Li2TiVO4 (space group Imma) by r2SCAN+U → transport spin polarization for the optimal current direction 0.0 %, largest altermagnetic splitting between spin-up and spin-down bands 0.00 eV, average AM spin splitting 0.000 eV, E(lowest non-altermagnetic order) − E(lowest altermagnetic order) -14.2 meV per magnetic atom